Calculations on the (010) surface of La6P5S in C2/m (6.3 Å film) with MACE-MPA-0 (machine-learned potential) yield a specific surface energy of 1.32 J m-2.
Calculations on a Co5Mn(101) slab in #123 (film thickness 4.7 Å) with r2SCAN yield a density of electronic states g(E) within roughly 0.2 eV on either side of the Fermi level of 0.644 states/eV per atom, a spin polarization around the Fermi energy of -58.64 % and a highest spin moment of any atom of 3.794 μ_B.
Calculations on Bi_Se (site 2 of 3) in Mo2WS3Se3 in #156 (sublattice concentration 1/12) with HSE06+D3(BJ) (remark: doubtful) yield a total spin magnetic moment of the cell of 0.000 μ_B and a highest spin moment of any atom of 0.000 μ_B.
With LDA, we obtain for CaPb2Br6 in C2/m a hole effective mass (harmonic mean over directions) of 1.427 m₀, an isotropic shear modulus μ (Hill approximation) of 9.83 GPa, a VRH-averaged elastic modulus E of 25.88 GPa and a VRH Poisson's ratio of 0.317.
Calculations on an ordered In0.4Al0.6P(100) slab in #5 (film thickness 17.8 Å) with PBEsol yield a specific surface energy of 1.12 J m-2.
With HSE06, we obtain for a film with its surfaces parallel to the (010) planes of InPt5 (with a thickness of about 12 Å) a theoretical band gap of 0.00 eV.
Calculations on H_i[0] in PtHfGe in #157 (27-site supercell, all Δμ = 0 relative to the elemental phases) with r2SCAN yield a ΔEf of 0.53 eV.
With PBEsol, we obtain for HgAg3Nb6 in #38 a heat of formation of 0.06 eV atom⁻¹.